CsGaS₂-mC16, (001) surface plane, 13.8 Å film by PBE => surface energy 0.36 J/m²
AuCu3-type YIn₃ [Pm3̄m], (111) surface plane, 7.9 Å film by r²SCAN => surface energy 0.78 J/m²
MnP-type IrSi [Pnma], (100) surface plane, 5.5 Å film by PBEsol => surface energy 2.83 J/m²
gallium aluminum oxide GaAlO₃ [R3̄], (0001) surface plane, 4.4 Å film by PBE (remark: doubtful: it includes the strain energy of another functional's geometry) => surface energy 1.17 J/m²
Mo2C [Pbcn], (010) surface, 9.1 Å film by SevenNet-l3i5 (machine-learned potential) => surface energy 3.23 J/m²
MnP-type WP [Pnma], (001) surface, 9.3 Å film by PBEsol => surface energy 2.47 J/m²
CsCl-type RbCl, (110) surface plane, 16.5 Å film by PET-OMat-S+D3(BJ) (machine-learned potential) => surface energy 0.29 J/m²
B20 PtAl, (001) surface plane, 7.3 Å film by r²SCAN => surface energy 1.53 J/m²
Cd2 S2 Se1 Zn1 [Cm], (010) surface plane, 8.0 Å film by PET-MAD-S 1.6 (machine-learned potential) => surface energy 0.41 J/m²
TiMoRe2 [Fm-3m], (110) surface, 6.6 Å film by PBEsol (remark: doubtful: it includes the strain energy of another functional's geometry) => surface energy 3.57 J/m²
IrNiSi2 [Pmn21], (100) surface, 5.2 Å film by PBE => surface energy 1.91 J/m²
WMo intermetallic [Pmm2], (010) surface plane, 15.6 Å film by PBEsol => surface energy 3.34 J/m²
orthorhombic LiMgN, (001) surface plane, 10.0 Å film by PBEsol => surface energy 1.84 J/m²
zinc-blende CdSe [F4̄3m], (110) surface plane, 4.3 Å film by PBEsol => surface energy 0.29 J/m²
orthorhombic PtSi [Pnma], (001) surface, 8.9 Å film by PET-OMAD-S (machine-learned potential) => surface energy 1.68 J/m²
trigonal Ti₂C [R3̄m], (112̄0) surface plane, 4.6 Å film by PET-OMAD-S (machine-learned potential) => surface energy 2.91 J/m²
CoSn2 [I4/mcm], (101) surface, 10.2 Å film by PBE (remark: doubtful: it includes the strain energy of another functional's geometry) => surface energy 0.67 J/m²
hcp Co [P6₃/mmc], (0001) surface plane, 9.9 Å film by PBE (remark: doubtful: it includes the strain energy of another functional's geometry) => surface energy 2.14 J/m² [measured: Co (β (HCP), P63/mmc): mean surface energy 2.1 J/m²]
Ca3BN3 [P4/mmm], (110) surface, 5.1 Å film by revPBE (remark: doubtful: it includes the strain energy of another functional's geometry) => surface energy 0.57 J/m²
rock-salt ScN [Fm-3m], (001) surface, 13.5 Å film by PBEsol (remark: doubtful: it includes the strain energy of another functional's geometry) => surface energy 1.40 J/m²
CrB-type CaSi, (001) surface plane, 9.7 Å film by r²SCAN (remark: doubtful: it includes the strain energy of another functional's geometry) => surface energy 0.80 J/m²
pyrite-type RuTe₂, (001) surface plane, 12.8 Å film by PBEsol => surface energy 1.05 J/m²
titanium selenide TiSe [P6₃/mmc], (101̄0) surface plane, 8.7 Å film by SevenNet-l3i5 (machine-learned potential) => surface energy 0.50 J/m²
magnesium cadmium sulfide MgCd₂S₃ [Pmn2₁], (100) surface plane, 6.1 Å film by PET-MAD-S 1.6 (machine-learned potential) => surface energy 0.57 J/m²
HfNb3N4 [Imm2], (100) surface, 6.0 Å film by PET-OMat-S (machine-learned potential) => surface energy 2.16 J/m²
SrHf₅ intermetallic [P2/m], (110) surface plane, 8.3 Å film by PBEsol => surface energy 1.25 J/m²
tin sulfide SnS₂ [I4̄2d], (110) surface plane, 8.7 Å film by rVV10 (remark: doubtful: it includes the strain energy of another functional's geometry) => surface energy 0.65 J/m²
In2GaAs3 [I-4m2], (100) surface, 8.4 Å film by PBE (remark: doubtful: it includes the strain energy of another functional's geometry) => surface energy 0.45 J/m²
cadmium tin arsenide CdSnAs₂ [R3̄m], (112̄0) surface plane, 4.0 Å film by rSCAN (remark: doubtful: it includes the strain energy of another functional's geometry) => surface energy 0.27 J/m²
AgAl5 [P2/m], (001) surface, 20.8 Å film by PET-OMat-S (machine-learned potential) => surface energy 0.73 J/m²
silver copper chloride AgCuCl₂ [P3m1], (112̄0) surface plane, 7.9 Å film by PBEsol (remark: doubtful: it includes the strain energy of another functional's geometry) => surface energy 0.05 J/m²
Al2 As2 In1 P1 [Cm], (010) surface plane, 6.1 Å film by PBEsol => surface energy 0.81 J/m²